First-principles data

[SevenNet-0 (machine-learned potential)] B1 PbS, neutral lead-on-sulfur antisite defect, 32-atom cell, S-rich: formation enthalpy = 3.17 eV
[GGA-PBE] Al3B8Mg (Pmmm), neutral aluminum vacancy defect (site 2 of 2), 48-atom cell, from the pure elements (remark: doubtful: it includes the strain energy of another functional's geometry): formation enthalpy = 0.69 eV
[AM05] Al13Os4 (P-1), neutral aluminum vacancy defect (site 4 of 7), 34-atom cell, Os-rich (remark: doubtful: it includes the strain energy of another functional's geometry): formation enthalpy = 1.17 eV
[GGA-PBE] Hf2TiVO8 (Pm), neutral O vacancy (site 6 of 8), 24-atom cell, from the pure elements (remark: doubtful): formation enthalpy = 5.69 eV
[AM05] Sn2Si3Ge5 (Cm), neutral Ge-on-Si antisite (site 1 of 2), 30-atom cell, from the pure elements (remark: doubtful: it includes the strain energy of another functional's geometry): formation enthalpy = -0.07 eV
[GGA-PBEsol] Ge3Si5 (Amm2), neutral Si vacancy (next to 4 Ge), 32-atom cell, Ge-rich (remark: doubtful): formation enthalpy = 2.44 eV
[WC] Al10MoW (P312), neutral tungsten-on-aluminum antisite defect (site 4 of 5), 36-atom cell, from the pure elements (remark: doubtful: it includes the strain energy of another functional's geometry): formation enthalpy = 0.97 eV
[PW91] WMoN2 (P3m1), neutral Mo vacancy (site 1 of 2), under -2% of biaxial strain in the (0001) plane, 32-atom cell, from the pure elements (remark: doubtful: it includes the strain energy of another functional's geometry): formation enthalpy = 0.19 eV
[PBE+D3(BJ)] HgMgS2 (P-4m2), neutral magnesium self-interstitial, 32-atom cell, from the pure elements (remark: doubtful: it includes the strain energy of another functional's geometry): formation enthalpy = 0.02 eV
[SevenNet-0 (machine-learned potential)] AlInN2Ti4 (P-6m2), neutral aluminum self-interstitial, 32-atom cell, from the pure elements: formation enthalpy = 1.67 eV
[PW91] MoN (P63/mmc), neutral boron at an interstitial site, 32-atom cell, N-rich (remark: doubtful: it includes the strain energy of another functional's geometry): formation enthalpy = 4.28 eV
[DFT-LDA] MoSTe (P-3m1), neutral tellurium vacancy defect (site 1 of 2), 36-atom cell, from the pure elements (remark: doubtful: it includes the strain energy of another functional's geometry): formation enthalpy = 1.80 eV
[GGA-PBEsol] KMgP (P4/nmm), neutral magnesium vacancy defect, 24-atom cell, from the pure elements: formation enthalpy = 3.56 eV
[GGA-PBEsol] C4Nb3Ta (P-6m2), neutral tantalum vacancy defect, 32-atom cell, from the pure elements: formation enthalpy = 5.00 eV
[GGA-PBEsol] AlB2-type B2Zr (P6/mmm), neutral boron self-interstitial, 24-atom cell, B-rich: formation enthalpy = 6.27 eV
[PET-MAD-S 1.6 (machine-learned potential)] Mg2SSe (C2/m), neutral sulfur vacancy defect, under -2.4% of biaxial strain in the (11-20) plane ({110} on the underlying cubic axes), 72-atom cell, from the pure elements: formation enthalpy = 3.92 eV
[GGA-PBEsol] Al2O3 (R3m), neutral aluminum vacancy defect (5-fold site), 35-atom cell, O-rich: formation enthalpy = 3.82 eV
[GGA-PBEsol] Cu2Ga2S3Se (C2), neutral Cu-on-Ga antisite, 32-atom cell, from the pure elements: formation enthalpy = 1.32 eV
[rVV10] NbSe4W (P-6m2), neutral niobium-on-tungsten antisite defect, 24-atom cell, from the pure elements: formation enthalpy = -1.03 eV
[PW91] Li2NbO6Ta (R3), neutral niobium-on-tantalum antisite defect, 40-atom cell, from the pure elements (remark: doubtful: it includes the strain energy of another functional's geometry): formation enthalpy = 0.64 eV
[AM05] GeLi4O4 (Cmcm), neutral oxygen vacancy defect (site 2 of 2), 36-atom cell, from the pure elements (remark: doubtful: it includes the strain energy of another functional's geometry): formation enthalpy = 4.32 eV
[PET-OMat-S (machine-learned potential)] NiSi2Ti (P4/mmm), neutral nickel vacancy defect, 32-atom cell, from the pure elements: formation enthalpy = 0.91 eV
[PBE+D3(BJ)] Al4S3Se (P3m1), neutral aluminum vacancy defect (site 3 of 4), 32-atom cell, from the pure elements: formation enthalpy = 2.97 eV
[PET-OMat-S (machine-learned potential)] C8NbSi4Ta3 (I-4m2), neutral tantalum vacancy defect (site 2 of 2), 32-atom cell, from the pure elements: formation enthalpy = 2.80 eV